zinc-blende Ge<sub>0.5</sub>Si<sub>0.5</sub>, B<sub>Ge</sub>, ordered model, charge -1, no free-carrier scattering, 1e20 defects/cm³ by PBEsol (partly with r2SCAN force constants) + T-matrix and Boltzmann transport (remark: the same calculation in r2SCAN missed its lab check on dopants that give free carriers; the real, disordered material conducts heat much less well) => mean phonon-defect scattering rate from the force-constant change alone (0.5 THz) 0.0016 ns⁻¹, mean phonon-defect scattering rate from the force-constant change alone (1 THz) 0.031 ns⁻¹, mean phonon-defect scattering rate from the force-constant change alone (1.5 THz) 0.23 ns⁻¹, mean phonon-defect scattering rate from the force-constant change alone (2 THz) 1.8 ns⁻¹, mean phonon-defect scattering rate from the force-constant change alone (3 THz) 46 ns⁻¹, mean phonon-defect scattering rate from the force-constant change alone (4 THz) 53 ns⁻¹
amorphous Ta2O5 with 4.7 OH per nm², reaction O-H* + Hf(MeCp)2Me2 → O-Hf(MeCp)Me2* + MeCpH (Hf(MeCp)2Me2 = dimethylbis(methylcyclopentadienyl)hafnium), 1.27 nm² cell, gas at 10 Pa by transition-state theory on optB88-vdW//r2SCAN+rVV10 (remark: r2SCAN+rVV10 missed its lab check on sticking probabilities; one patch of a glass that a learned potential made; the slab has a lower form; with estimated vibrations) => log10 of the rate constant of the reaction from the adsorbed state in s⁻¹ (250 °C) 0.6
reaction GeH(CH=CH2)(g) + e⁻ → GeH(g) + C<sub>2</sub>H<sub>3</sub>⁻(g) by r2SCAN-D4//ωB97X-D3(BJ) (remark: not checked against measurements) => thermochemical threshold energy at 0 K 2.51 eV
transfer of one CH<sub>3</sub>CH(CH<sub>2</sub>)CH<sub>3</sub> ligand from adsorbed Rh(CH<sub>3</sub>CH(CH<sub>2</sub>)CH<sub>3</sub>)(CO)<sub>2</sub> onto the Al/Rh-terminated RhAl(110) surface to leave adsorbed Rh(CO)<sub>2</sub> by optB88-vdW//rev-vdW-DF2 (remark: this method puts whole depositions too far uphill) => reaction energy (each species adsorbed separately) -0.19 eV